According to PBEsol, α-NaS(10-10) in P-62m (11.0 Å thin film) (remark: doubtful: the gap is so narrow that the bands may be crossed or inverted) has a calculated band gap of 0.13 eV.
According to PBE+D3, NaAgO(110) in I4/mmm (6.6 Å thin film) has an IP of 3.81 eV.